First-principles data

- La2Ni3P [Fmmm, orthorhombic]: DFT-r2SCAN R at λ = 450 nm 53 %, R at λ = 550 nm 56 %, R at λ = 633 nm 60 %, R at λ = 650 nm 60 %
- TmOsB2 [Pnma]: DFT-r2SCAN R at λ = 450 nm 46 %, R at λ = 550 nm 47 %, R at λ = 633 nm 49 %, R at λ = 650 nm 49 %
- In2Ga17 [R-3m, rhombohedral]: DFT-r2SCAN R at λ = 450 nm 88 %, R at λ = 550 nm 89 %, R at λ = 633 nm 89 %, R at λ = 650 nm 89 %
- Sn4SbTe2Se [P2/m, monoclinic]: r2SCAN+rVV10 R at λ = 450 nm 72 %, R at λ = 550 nm 71 %, R at λ = 633 nm 73 %, R at λ = 650 nm 73 %